| Formula | Space group | Method | Remark | Result |
|---|---|---|---|---|
| Fr2PbCl4 | I4/mmm | HISS | without LO-TO splitting | highest phonon wavenumber at q = 0 (without LO–TO splitting) 194 cm⁻¹ |
| Ag4Ni | C2/m | HSE06 | - | calculated band gap 0.00 eV |